Calculated properties

Crystal, Space group, System, Theory, Remark, Result, experiment
wurtzite CdS, #186, "gold substituting for cadmium, 1 in 18", r2SCAN+D3(BJ), -, M_tot per cell 0.996 Bohr magnetons; maximum site-projected spin moment 0.251 Bohr magnetons, -
tetragonal ZnP2, #92, -, PW91, doubtful: it includes the strain energy of another functional's geometry, formation enthalpy -0.3 eV atom⁻¹, "formation enthalpy -101.7 kJ/mol (tetragonal, 298 K)"
trigonal Y3C2I, #164, "(11-20) slab, 3.7 Å film", HSEsol, -, computed bandgap energy 0.4 eV, -
α-PbO2-type SnO2, -, "(001) slab, 5.3 Å film", PBEsol, -, ionisation energy 7.4 eV, SnO2 (P42/mnm): ionisation energy 8.6 eV
rhombohedral AgInGe2O6, #148, -, PBEsol, -, average volume per atom 14 Å3/atom, -
tetragonal NbN, #109, "(110) slab, 5.1 Å film", PBE, -, electron affinity (EA) 2.9 eV, -
trigonal ordered MoSSe0.5Te0.5, #156, "nitrogen substituting for selenium (site 1 of 2), 1 in 6", LDA, -, substitutional energy 0.8 eV, -
monoclinic ordered Ga0.5Al0.5N, #8, "neutral aluminum self-interstitial, 36-atom cell", PBEsol, doubtful, M_tot per cell 0.000 Bohr magnetons; maximum site-projected spin moment 0.000 Bohr magnetons, -
AuCu2, P-3m1, "neutral Au vacancy, 27-atom cell, Cu-rich", PBE, -, formation enthalpy 0.5 eV, -
Fe2P-type Pd2Ge, -, "(10-10) slab, 17.4 Å film", PET-MAD-S 1.6 (machine-learned potential), -, surface energy σ 1.4 J/m2, -
tetragonal ordered SrHf0.5Ti0.5O3, #87, "(100) slab, 5.6 Å film", PBEsol, -, electron affinity (EA) 1.8 eV, -
trigonal ordered InSe0.5S0.5, #164, "freestanding sheet, 1 layer", revPBE+D3(BJ), doubtful, electron affinity (EA) 4.2 eV, -
trigonal Ga2NP, #156, "(11-20) slab, 5.3 Å film", r2SCAN, -, electron affinity (EA) 4.2 eV, -
trigonal Zr2TaC3, #164, "(10-10) slab, 11.2 Å film", r2SCAN, -, electron work function 3.6 eV, -
Ti6BSn2, P-62m, -, PBE, -, density of states N(E) averaged over approximately E_F ± 0.4 eV 0.822 states/eV per atom, -
orthorhombic CuSn4, #68, -, r2SCAN, -, density of states N(E) averaged over approximately E_F ± 0.2 eV 0.399 states/eV per atom, -
MoW3Ge4Si4, I4mm, -, PET-OMat-S (machine-learned potential), -, average volume per atom 15 Å3/atom, -
monoclinic ordered Bi2P2Te0.5S2.5, #10, -, PBE, -, density of states N(E) averaged over approximately E_F ± 0.4 eV 0.345 states/eV per atom, -
Ti5C2N3, C2/m, -, PBEsol, -, average volume per atom 10 Å3/atom, -
tetragonal Sc2AlRu, #123, -, PBEsol, -, density of states N(E) averaged over approximately E_F ± 0.4 eV 0.491 states/eV per atom; Voigt–Reuss–Hill shear modulus 61.70 GPa; Hill-averaged Young's modulus 157.7 GPa; ν_VRH 0.278; polycrystalline longitudinal elastic wave velocity v_l 6.175 km s⁻¹; S-wave velocity of the polycrystalline material 3.426 km s⁻¹, -
spinel CdIn2O4, -, -, MACE-MPA-0 (machine-learned potential), -, Voigt–Reuss–Hill shear modulus 43.63 GPa; Hill-averaged Young's modulus 117.3 GPa; elastic constant C11 162.1 GPa; elastic constant C12 107.0 GPa; elastic constant C44 59.42 GPa; ν_VRH 0.344, -
ordered Zr0.5Ti0.5O2, -, "thin film exposing the (100) face, about 8 Å thick", PBEsol, -, ionisation energy 6.9 eV, -
monoclinic Bi2Sb4Te9, #12, -, PET-OMat-S+D3(BJ) (machine-learned potential), -, average volume per atom 33 Å3/atom, -
B2 NiAl, -, "(110) slab, 8.1 Å film", r2SCAN, -, surface energy σ 1.8 J/m2, -
tetragonal ordered Hf0.5Ti0.5SiO4, #119, "neutral silicon vacancy (site 1 of 2), 36-atom cell, from the pure elements", PBE, -, formation enthalpy 13.5 eV, -
GaAlNP, R3m, "(11-20) surface, 7.1 Å film", PBE+D3(BJ), doubtful: it includes the strain energy of another functional's geometry, surface energy σ 0.9 J/m2, -
rhombohedral AlInO3, #161, -, LDA, -, density 6.332 g cm⁻³; mean nearest-neighbor separation 1.920 angstrom; cell length a 5.110 angstrom; unit-cell edge length c 13.21 angstrom; avg. distance from In to its 6 NNs 2.178 angstrom; avg. distance from Al to its 6 NNs 1.922 angstrom, -
monoclinic GeSi2O6, #5, "neutral copper in an interstitial position, 36-atom cell", HSEsol, -, computed max. energy gap near E_F 1.885 eV; computed E_gap (HOMO-LUMO) 1.874 eV; M_tot per cell 1 Bohr magnetons; maximum site-projected spin moment 0.250 Bohr magnetons, -
trigonal Si5C, #156, "boron substituting for carbon, 1 in 4", PBE, -, cell length a 3.598 angstrom; unit-cell edge length c 9.120 angstrom; mean distance between the dopant and its 4 nearest neighbours 2.124 angstrom; relative variation of the volume per atom 0.369 %, -
orthorhombic VOClBr, #44, "freestanding sheet, 1 layer", vdW-DF-C09, -, net spin moment 0.2 μ_B/atom, -
Ca, -, "thin film exposing the (110) face, about 14 Å thick", PBE+D3, -, density of states N(E) averaged over approximately E_F ± 0.2 eV 1.322 states/eV per atom, -
defect stannite ZnGa2S4, -, "(101) slab, 14.0 Å film", PBE+U, doubtful: it includes the strain energy of another functional's geometry, surface energy σ 0.5 J/m2, -